Calculated properties

otherwise unpassivated GaN(10-10) surface, reaction H2O(g) + H* → OH* + H2(g) (exchange with a surface group; the molecule's H atom bonds to the surface group's H atom, and the rest of the molecule stays on the surface) at a surface Ga atom, cell cross-section 1.32 nm² parallel to the surface by rev-vdW-DF2//r²SCAN+rVV10 (remark: not checked against measurements) => reaction energy from separated reactants to separated products -0.52 eV
the aqueous conversion of [VCl2(OH)2(H2O)2]⁻ (octahedral, triplet) to [VCl2(OH)2]⁻ (tetrahedral, triplet), balanced by liquid water by LC-ωPBE-D3(BJ)/SMD//B3LYP-D4 with no outer waters (remark: not checked against measurements) => standard Gibbs free energy change at 25 °C 5.9 kJ mol⁻¹
orthorhombic NiSi (Pnma, No. 62), migration of the beryllium interstitial, short axis b, intermediate axis a, long axis c by RPBE on r²SCAN geometries (remark: not checked against measurements) => migration energy along [010] 1.52 eV, migration energy in the (100) plane 1.65 eV, migration barrier in all three dimensions 1.70 eV, highest saddle-point energy along the Be diffusion path relative to bulk Be 2.48 eV
AlN, iridium at the aluminum position, spin magnetic moments of 2 and 3 μB in charge states 0 and -1, respectively by HISS (remark: such values missed their lab check) => E(q = 0, Req of q = -1) − E(q = 0, Req of q = 0) 0.98 eV, Huang–Rhys factor for lattice relaxation after the charge-state change -1 → 0, evaluated in charge state 0 43, 1D effective phonon energy ħΩ, charge 0, 0/-1 CCD 19 meV, E(q = -1, Req of q = 0) − E(q = -1, Req of q = -1) 1.11 eV, Huang–Rhys factor for lattice relaxation after the charge-state change 0 → -1, evaluated in charge state -1 46, 1D effective phonon energy ħΩ, charge -1, 0/-1 CCD 21 meV
InGaZnO4 (amorphous), O atom (bonded to 1 In, 2 Ga and 1 Zn; to 2 Ga and 1 Zn without the defect; 3.10 Å from the defect) at an O vacancy with one H 2.3 Å away (charge -1; as H on metal; the missing O was bonded to 1 In and 2 Ga; the metals nearest to the vacant site are Ga at 1.5 Å, Zn at 1.6 Å, Zn at 2.3 Å, Ga at 2.5 Å and Ga at 3.0 Å) by LAK on r²SCAN geometries (remark: such values missed their lab check; a learned potential made the glass; metals trap two of the electrons, and in HSE06 such forms are almost never as stable as charge +1) => nuclear quadrupole coupling constant C_Q of ¹⁷O 3.18 MHz
α-cristobalite SiO2(101) with 4.9 single silanols per nm², reaction Ge-O-H* + ZnEt2 → Ge-O-ZnEt* + C2H6 (next cycle's ligand exchange; following O-H* + GeCl4 → O-GeCl3* + HCl and then O-GeCl3* + H2O → O-GeCl2(OH)* + HCl and then O-GeCl2(OH)* + H2O → O-GeCl(OH)2* + HCl and then O-GeCl(OH)2* + H2O → O-Ge(OH)3* + HCl; the grafted Ge is bonded to one O of the surface), 1.63 nm² cell by r²SCAN+rVV10 (remark: this method missed its lab check on barriers; other bonds change too) => reverse energy barrier from the product state before desorption 1.86 eV
adsorbate-free m-HfO2(-111), ligand transfer O* + SOF2 → O-SOF* + F*, which hands F to a top Hf atom (originally bonded to 6 O), simulation cell with a 1.31 nm² cross-section parallel to the surface by HSE06-D3(BJ)//r²SCAN+rVV10 (remark: not checked against measurements) => energy of adsorption before the reaction step (negative if bound) -1.02 eV, reaction energy referenced to the separated reactants -2.70 eV
gaseous [Al(NMe2)3]2, name: tris(dimethylamido)aluminium dimer by G0W0@ωB97X-D3(BJ)//ωB97X-D3(BJ) (remark: not checked against measurements) => vertical ionization energy from occupied level 14 (counted from the HOMO, degenerate levels as one) 14.7 eV, vertical ionization energy from occupied level 15 (counted from the HOMO, degenerate levels as one) 14.9 eV, vertical ionization energy from occupied level 16 (counted from the HOMO, degenerate levels as one) 15.1 eV, vertical ionization energy from occupied level 17 (counted from the HOMO, degenerate levels as one) 15.1 eV, vertical ionization energy from occupied level 18 (counted from the HOMO, degenerate levels as one) 15.5 eV, vertical ionization energy from occupied level 19 (counted from the HOMO, degenerate levels as one) 15.5 eV
ZnO, chromium at the zinc position, most stable geometry for each charge state by HSE06 (remark: not checked against measurements) => (2+/+) CTL above the VBM 1.48 eV, pressure derivative of the (+2/+1) level position above the valence-band maximum -23 meV/GPa, pressure dependence of the (+2/+1) level depth below EC, d(EC − ET)/dP 39 meV/GPa
(La, N) co-substituted perovskite BaZrO3 (1 La on Ba sites and 1 N on O sites per 8 formula units), most favorable arrangement found, cell and ions relaxed, space group P1, referred to pseudo-cubic axes a ≤ b ≤ c by LDA (remark: not checked against measurements; functionals disagree on whether it's polar; includes local shifts around the defects) => average polar shift of Zr in the a direction 0.013 angstrom, average polar displacement of Zr along b 0.021 angstrom, average polar displacement of Zr along c 0.001 angstrom
CHCHCCHCHCHCC(a) → CHCCHCHCHCC(a) + CH(a) on the rhodium (100) surface by r²SCAN+rVV10//rev-vdW-DF2 (remark: the same calculation in rev-vdW-DF2 missed its lab check) => activation barrier relative to the adsorbed reactant 1.20 eV
additional Cl atom in a-W36Si14N50, in one cell, at the highest saddle of the easiest endless path, with nearby atoms N 2.33, W 2.34, N 2.48, W 2.77, W 2.88 Å away, without zero-point energy by RPBE on rescaled r²SCAN geometries (remark: not checked against measurements; a cell of the glass isn't fully settled; the settled glass's own saddles weren't calculated, which makes the barrier unsure; for H in metallic glasses such barriers are mostly above the measured ones; a learned potential made the glass) => activation energy Qp for permeation from gaseous Cl2 on a per-atom basis 3.52 eV, activation barrier for diffusion 3.90 eV
beta-Ga2O3 (C2/m), F on O's site next to Li on Ga's site, charge +1, spin 1, on the Ga site with 4 O at a mean 1.84 Å and the O site with 3 Ga at a mean 1.91 Å, about Cs symmetry, nucleus: F with 1 Li at 1.88 Å and 2 Ga at 2.04 Å, part of the defect, 3.02 Å from the atom with the most spin by HSE06 => Voronoi spin population of the atom 0.002 electrons, p-projected spin magnetization within the atom's PAW sphere 0.002 electrons
a-GaZnO (Ga:Zn = 2:1), O atom (neighbours Ga at 1.83 Å (which has 4 O), Zn at 1.89 Å (3 O), Zn at 2.06 Å (4 O); 3.32 Å from the defect) at an O vacancy (charge 0; the missing O was bonded to 2 Ga and 1 Zn; nearest metals Ga at 1.2 Å, Ga at 1.5 Å, Zn at 2.7 Å, Ga at 3.5 Å and Zn at 3.6 Å) by HSE06 on r²SCAN geometries (remark: such values missed their lab check; a learned potential made the glass; includes a lasting rearrangement of the glass) => nuclear quadrupole coupling constant C_Q of ¹⁷O 5.49 MHz, asymmetry parameter η of the electric field gradient tensor 0.63
aqueous-phase ligand exchange [Pb(C3H2O4)(H2O)3] + C3H2O4²⁻ → [Pb(C3H2O4)2(H2O)]²⁻ + 2 H2O, ligand, in any protonation state: malonate by ωB97M-V/SMD//B3LYP-D4 with 12 explicit outer waters (remark: this method missed its lab check; the method's mean absolute error on like measurements is 2.5 log units) => log10 K_assoc at T = 25 °C 0.6, standard molar Gibbs energy of reaction at 25 °C -3.5 kJ mol⁻¹
breaking of the Ga-O bond in a cluster model of Ga2O3, Ga(OH)2(H2O)-OGa(OH)2(H2O), on reaction with H2SO4 in the aqueous phase, reactants plus 3 explicit H2O, preformed etchant complex conc. 1 M, incoming group attaches to the metal first by LC-ωPBE-D3(BJ)/SMD//B3LYP-D4 (remark: this method missed its lab check; the change with temperature is unreliable; the metal has fewer neighbors than in many solids, so may react far more easily than its film; the metal may hold too few waters; ωB97M-V's barriers on metals are below measured ones; forms with a further bridge, which can be much lower, were left out) => log₁₀(k_TST/s⁻¹) per bond (80 °C, [preassociated etchant] = 1 M) 5.0, log₁₀(k_TST/s⁻¹) per bond (160 °C, [preassociated etchant] = 1 M) 6.4
hydroxylated anatase TiO2(001) slab with 4.7 terminally bound OH per nm² of surface, N atom (bonded to 2 C and Hf; one of 2 alike) of intact adsorbed HfCp(NMe2)3, at a coverage of 0.78/nm² by HSE06 ΔSCF on r²SCAN+rVV10 geometries (remark: not checked against measurements; the real surface's full reconstruction is left out; at best metastable, as a reacted form is lower) => N 1s CLS referenced to N bonded to 2 C and Hf in free CpHf(NMe2)3, average of 3 like atoms 0.11 eV
gaseous V(NtBu)I3, name: (tert-butylimido)triiodovanadium by binary-encounter-Bethe (BEB) theory on Hartree-Fock orbitals with an ωB97M-V threshold (remark: not checked against measurements; its ionization threshold is unsure) => total electron impact ionisation cross-section at 70 eV 29.4 Å², total electron impact ionisation cross-section at 100 eV 27.9 Å², total electron impact ionisation cross-section at 200 eV 21.4 Å², total electron impact ionisation cross-section at 500 eV 12.3 Å², total electron impact ionisation cross-section at 1000 eV 7.37 Å²
Si, complex of the nickel interstitial and substitutional tin, charge +1, spin 1/2, about Cs symmetry, nucleus: Sn with 4 Si at 2.51 to 2.66 Å and 1 Ni at 2.52 Å, part of the defect, 2.52 Å from the atom with the most spin by HSE06 (remark: sensitive to the k-mesh; the isotropic part lacks core polarization) => smallest-magnitude ¹¹⁹Sn A-tensor principal component 65.1 MHz, intermediate-magnitude principal value of the ¹¹⁹Sn hyperfine tensor 76.5 MHz, tin-119 hyperfine tensor eigenvalue with the largest absolute value -296 MHz
oxidative addition Ru(CH2CHCH2)2(g) + HCl(g) → RuH(CH2CHCH2)2Cl(g) by collision theory for hard spheres 5 Å across (remark: not checked against measurements; no saddle was found, and the real rate may be far lower; may be far slower at low pressure) => decadic logarithm of an upper limit on the reaction rate constant in cm³ per molecule per second at 100 °C in the high-pressure limit -9.4, decadic logarithm of an upper limit on the reaction rate constant in cm³ per molecule per second at 200 °C in the high-pressure limit -9.3, decadic logarithm of an upper limit on the reaction rate constant in cm³ per molecule per second at 300 °C in the high-pressure limit -9.3, decadic logarithm of an upper limit on the reaction rate constant in cm³ per molecule per second at 400 °C in the high-pressure limit -9.3
BH2OC(CF3)(CHC(CF3)(O))(ads) on Ir(100) by rev-vdW-DF2 (remark: this method missed its lab check; a lower, chelated state may have been missed; some starts fell apart, so it may be short-lived) => E_ads (negative if bound) -1.80 eV, ΔEf (references: BH3(g), H2O(g), CH4(g), HF(g), H2(g)) 6.38 eV
O interstitial near the o-Hf0.5Zr0.5O2(100)/a-SiO2 interface, d = 1.3 Å into a-SiO2 (interface 1), coordination 1 O + 1 Si for charge 0 and 1 Hf + 1 Si for charge -2 by HISS (remark: one site in one model; a metastable level in HSE06; the same calculation in HSE06 missed its lab check) => (0/-1) charge transition level above the VBM of orthorhombic Hf0.5Zr0.5O2 3.47 eV, (-1/-2) charge transition level above the VBM of orthorhombic Hf0.5Zr0.5O2 2.18 eV
hydroxylated α-Al2O3(0001) (15.3 bridging OH/nm²), surface O atom (bonded to 2 Al, and to Al of the adsorbate; level with the adsorbate-free surface's top heavy atom) beside the adsorbed product of the step O-AlMeCl* + O3 → O-AlCl(OOOMe)* (earlier: AlMe2Cl monomer binds at O-H and loses Me as CH4), at a coverage of 0.73/nm² by r²SCAN ΔSCF on r²SCAN+rVV10 geometries (remark: its lab check passed, but had no case like this; the product may have lower forms) => O 1s core ionization energy (relative to the vacuum level of the surface with no adsorbate, calibrated using one experimental peak) 534.10 eV, O 1s binding energy shift relative to the substrate peak -0.14 eV, O 1s initial-state shift vs. the substrate line -0.55 eV, relaxation contribution to the O 1s chemical shift with respect to the substrate peak 0.41 eV
a-GaZnO (Ga:Zn = 1:2), O atom (bonded to 1 Ga and 2 Zn; to 1 Ga and 3 Zn without the defect; 2.76 Å from the defect) at an O vacancy (charge +2; the missing O was bonded to 4 Zn; nearest metals Zn at 2.4 Å, Zn at 2.5 Å, Zn at 2.7 Å, Zn at 2.8 Å and Zn at 3.2 Å) by r²SCAN (remark: such values missed their lab check; a learned potential made the glass) => nuclear quadrupole coupling constant C_Q of ¹⁷O 5.25 MHz, asymmetry parameter η of the electric field gradient tensor 0.40
GaAs, complex of tellurium at the arsenic position and antisite arsenic on the gallium sublattice, charge 0, spin 1/2, about C3v symmetry, nucleus: Te with 3 Ga at 2.63 Å, part of the defect, 3.43 Å from the atom with the most spin by HSE06 (remark: the isotropic part lacks core polarization; in a test radical the isotropic part was over 25% off the all-electron value) => ¹²⁵Te isotropic hyperfine parameter a -44.4 MHz, anisotropic ¹²⁵Te hyperfine constant b (A∥ = a + 2b) -12.8 MHz
6L WS2 stack with AbA BcB CaC BcB CaC BcB stacking, bottom-up stacking notation, uppercase anions by r²SCAN+rVV10 (remark: not checked against measurements) => projected weight of the highest-energy valence band state on layer 6 from the bottom 4 %, conduction band minimum at 0.53 of the way along Γ–K relative to the top vacuum level -4.052 eV, CBM weight on layer 1 from the bottom 13 %, CBM weight on layer 2 from the bottom 23 %, CBM weight on layer 3 from the bottom 22 %, CBM weight on layer 4 from the bottom 26 %
elementary step (CH3)3CNH2* → CH3C(CH2)(CH3)NH2* + H* on CH2CHCH2-covered Mo(110) with 2.7 preadsorbed CH2CHCH2 per nm², 1.12 nm² of surface per periodic cell by harmonic transition-state theory on optB88-vdW//rev-vdW-DF2 (remark: the same calculation in rev-vdW-DF2 missed its lab check on clean surfaces' barriers; may be too fast, as any rise to the separated fragments isn't counted) => log10 kf(200 °C) in s⁻¹ 6.0, log10 kf(300 °C) in s⁻¹ 7.1, log10 kf(400 °C) in s⁻¹ 7.8
aqueous conversion of [Co(C2H6NO)(H2O)4]²⁺ (octahedral, singlet, ligand bound by 1 alcohol O and 1 amine N) to [Co(C2H6NO)(H2O)4]²⁺ (octahedral, quintet, ligand bound by 1 alcohol O and 1 amine N), ligand, in any protonation state: ethanolamine by ωB97M-V/SMD//B3LYP-D4 with no outer waters (remark: not checked against measurements) => standard Gibbs free energy change at 25 °C 31.6 kJ mol⁻¹
Ge(100)-(2×1), with one H on each dimer atom, band of the antisymmetric N-C stretch of CH3 bonded to N (one mode per cell) at the reacting site after the step Ge-H* + SiMe3(NMe2) → Ge-NMe2* + SiHMe3, 1.3 nm² cell by r²SCAN+rVV10 (remark: the product may have lower forms) => harmonic frequency 1180 cm⁻¹, harmonic band position after H → D exchange 1170 cm⁻¹
amorphous In2O3, O atom (bonded to 4 In; 3.08 Å from the defect) at an O vacancy holding one H (charge +1; as H on metal; the missing O was bonded to 4 In; nearest metals In at 1.9 Å, In at 2.2 Å, In at 2.2 Å, In at 2.7 Å and In at 3.4 Å) by r²SCAN (remark: not checked against measurements; a learned potential made the glass; without the cell's charged background, about 0.2 eV higher per unit of positive charge; with the core hole its sign may differ) => ΔEB(O 1s, initial state) with respect to the pristine-film O average 0.42 eV, defect-induced initial-state shift in the O 1s binding energy of the same atom 0.13 eV
cubic C (Fd-3m, No. 227), complex of the hydrogen interstitial and substitutional aluminum, spin magnetic moments of 0 and 1 μB in charge states 0 and -1, respectively by HSE06 (remark: the pair isn't bound at some charges) => acceptor ionization energy (0/-) 4.41 eV, (0/-) CTL below the CBM 0.88 eV
a-HfO2-coated a-SiO2, Si atom (bonded to 4 O at 1.61 to 1.67 Å; 3.8 Å from the defect's centre; 0.8 Å into the amorphous SiO2 from the interface) at interstitial O (charge +2; 1.8 Å into the amorphous HfO2 from the interface) in a stack by HSE06 ΔSCF (remark: atoms' shifts narrowly missed their lab check; one small model of the interface; includes a wider rearrangement of the stack; atoms move off their sites; the frozen core made Si's shifts 12% too large in test molecules) => Si 2p core-level shift relative to the same atom in the defect-free structure 0.67 eV